According to PBEsol, Si (Pm-3m) (-1% biaxial strain in the (111) plane) has a density of states within about 0.2 eV of the Fermi level of 0.415 states/eV per atom, a mean Fermi velocity of 13.04 10⁵ m/s, an energy relative to the unstrained cell of 1.371 meV/atom and a mean in-plane stress, positive in tension of -1.094 GPa. At the PBEsol level, α-ThSi2-type strontium disilicide shows a density of states within about 0.2 eV of the Fermi level of 0.288 states/eV per atom. At the optB86b-vdW level, NbWSe$_{2}$Te$_{2}$ (#156) shows a density of states within about 0.2 eV of the Fermi level of 0.577 states/eV per atom. At the PBE level, ordered AgSe$_{0.5}$Te$_{0.5}$ (#166) shows a density of states within about 0.2 eV of the Fermi level of 0.523 states/eV per atom and a mean Fermi velocity of 7.338 10⁵ m/s.